amorphous oxide of In and Zn in the atomic ratio 1:2, O atom (bonded to 1 In and 3 Zn; 2.83 Å from the defect) at an O vacancy (charge +2; the missing O was bonded to 2 In and 2 Zn; nearest metals In at 2.2 Å, Zn at 2.3 Å, Zn at 2.4 Å, In at 2.6 Å and Zn at 3.4 Å) by r²SCAN (remark: not checked against measurements; a learned potential made the glass; includes a lasting rearrangement of the glass; without the cell's charged background, about 0.2 eV higher per unit of positive charge; with the core hole its sign may differ) => initial-state O 1s binding-energy shift (relative to its element's mean in the defect-free film) 0.21 eV, initial-state O 1s binding-energy shift (relative to the same atom without the defect) 0.43 eV
a-InGaZnO4, O atom (bonded to 3 In and 1 Zn; 3.13 Å from the defect) at an O vacancy (charge 0; the missing O was bonded to 2 In and 1 Zn; nearest metals In at 1.7 Å, In at 2.0 Å, Zn at 2.6 Å, Ga at 3.4 Å and Ga at 3.7 Å) by HSE06 on r²SCAN geometries (remark: such values missed their lab check; a learned potential made the glass) => quadrupole coupling C_Q of ¹⁷O -1.64 MHz
clean m-ZrO2(001), surface O atom (bonded to 4 Zr; 2.6 Å below the surface's top heavy atom; one of 4 alike) by HSE06 ΔSCF on r²SCAN+rVV10 geometries (remark: its lab check passed, but had no case like this; the surface is metastable, as it has a lower form) => core-level O 1s binding energy (from the vacuum level, calibrated to one measured line) 535.79 eV, core-level O 1s binding-energy shift (relative to the substrate's own line) 0.11 eV
amorphous HfO2 with 6.7 OH per nm², reaction [C2H2N3]* + Hf(NMe2)4 → NMe2* + [C2H2N3]Hf(NMe2)3* (Hf(NMe2)4 = tetrakis(dimethylamido)hafnium) at a full inhibitor layer of 1,2,4-triazole (bound by triazole + OH* → C2H2N3* + H2O; 4.2 per nm²), 1.19 nm² cell, gas at 10 Pa by transition-state theory on r²SCAN+rVV10 (remark: not checked against measurements; an unconfirmed saddle; one patch of a glass that a learned potential made; with estimated vibrations) => log10 of the prefactor of the reaction from the adsorbed state in s⁻¹ (250 °C) 13.1, log10 of the rate constant of the reaction from the adsorbed state in s⁻¹ (250 °C) 1.2
Ti on Mo's site in free-standing monolayer 2H-MoSe2 by r²SCAN+rVV10 + spin-orbit coupling (remark: such values missed their lab check) => transition level above valence band (-1/-2) 1.36 eV, transition level below conduction band (-1/-2) 0.10 eV, transition level relative to the vacuum level (-1/-2) -4.12 eV
Si–O bond cleavage in Si(OSiH3)3-OH (a cluster model of SiO2) by F⁻ in aqueous solution, explicit solvation by 3 further H2O, 1 mol dm⁻³ etchant, by an associative mechanism by LC-ωPBE-D3(BJ)/SMD//B3LYP-D4 (remark: this method missed its lab check) => Gibbs energy barrier at 25 °C (largest rise from the reactants or any minimum reached first) 97.7 kJ/mol, log10 of the Eyring rate per bond in s⁻¹ (25 °C, 1 mol/L of etchant) -4.3
In-Ga-Zn oxide (amorphous, 1:2:1 metal atomic ratio), O atom (bonded to 1 In and 2 Ga; 3.18 Å from the defect) at interstitial H (charge -1; as a hydroxyl; nearest metals Zn at 2.3 Å, Zn at 2.4 Å, Ga at 2.5 Å, In at 2.7 Å and In at 3.0 Å) by r²SCAN (remark: such values missed their lab check; a learned potential made the glass; metals trap two of the electrons, and in HSE06 such forms are almost never as stable as charge +1) => quadrupole coupling C_Q of ¹⁷O 5.26 MHz, field-gradient asymmetry η 0.48
α-quartz SiO2, C(Si) defect, charge 0, atom: Si with 4 O at 1.62 to 1.64 Å, 2.9 Å from the defect by HSE06 ΔSCF on r²SCAN geometries (remark: such values missed their lab check; the frozen core may make Si's shifts 10 to 20% too large) => core-level Si 2p binding-energy shift (relative to the perfect crystal) 0.26 eV
amorphous oxide of In and Ga in the atomic ratio 3:1, O atom (neighbours In at 2.12 Å (which has 5 O), In at 2.15 Å (5 O), In at 2.20 Å (5 O), In at 2.27 Å (6 O)), sample 4, generated by quenching, no defect introduced by r²SCAN (remark: not checked against measurements; a learned potential made the glass) => initial-state O 1s binding-energy shift (relative to its element's mean in the defect-free film) 0.46 eV
In-Ga-Zn oxide (amorphous, 1:3:2 metal atomic ratio), Zn atom (bonded to 4 O; 3.43 Å from the defect) at an O vacancy (charge +2; the missing O was bonded to 1 In, 1 Ga and 1 Zn; nearest metals In at 2.4 Å, Zn at 2.4 Å, Ga at 3.2 Å, Ga at 3.3 Å and In at 3.4 Å) by HSE06 on r²SCAN geometries (remark: such values missed their lab check; a learned potential made the glass; includes a lasting rearrangement of the glass) => quadrupole coupling C_Q of ⁶⁷Zn 28.5 MHz
one Al atom on free-standing monolayer 1H-MoSe2 with one Se vacancy in the upper face by r²SCAN+rVV10 (remark: not checked against measurements; assumes that the spin changes freely) => barrier to pass through the sheet from where it lands (from above) 2.89 eV, barrier to pass through the sheet from where it lands (from below) 1.83 eV
Ru(0001)-p(2×2)-O (θ = 1/4, hcp sites), surface Ru atom (bonded to H, O and 9 Ru; 1.1 Å below the adsorbate-free surface's top heavy atom) beside the adsorbed product of the step Ru(EtCp)2 → C14H17Ru* + H* (Ru(EtCp)2 dissociates at a C-H bond of an ethyl's CH3), 0.99 nm⁻² coverage by RPBE ΔSCF on r²SCAN+rVV10 geometries (remark: its lab check passed, but had no case like this; the product may have lower forms) => core-level Ru 3d5/2 binding energy (from the Fermi level, calibrated to one measured line) 279.97 eV, core-level Ru 3d5/2 binding-energy shift (relative to the substrate's own line) -0.02 eV
cubic Cu2O (space group #224), Sb(Cu) defect by r²SCAN with HSE06 band edges => highest stable charge 2 e
2H-WS2 (P63/mmc) with Br on 6.25% of the S sites (2.3×10²¹ cm⁻³), bulk layered crystal, periodic array of neutral dopants, at the undoped r2SCAN+rVV10 lattice by r²SCAN on r²SCAN+rVV10 geometries (remark: not checked against measurements) => change from spin-orbit coupling in the Fermi level's depth in the band (undoped host with as many electrons in rigid bands) -0.013 eV
bare silicon (001) surface with a 2×1 reconstruction, band of the antisymmetric Si-Cl stretch of Cl bonded to Si (2 modes per cell) at the reacting site after the step SiHCl3(g) → SiCl3* + H* (at the two atoms of one dimer (bare Si and bare Si)), cell covering 2.4 square nanometres by r²SCAN+rVV10 (remark: the product may have lower forms) => harmonic wavenumber (intensity-weighted mean) 563 cm-1, harmonic wavenumber with D in place of H 563 cm-1
In-Ga-Zn oxide (amorphous, 4:2:3 metal atomic ratio), O atom (bonded to 1 In and 2 Ga at 1.91 to 2.14 Å), sample 5, generated by quenching, no defect introduced by HSE06 on r²SCAN geometries (remark: such values missed their lab check; a learned potential made the glass) => quadrupole coupling C_Q of ¹⁷O 3.98 MHz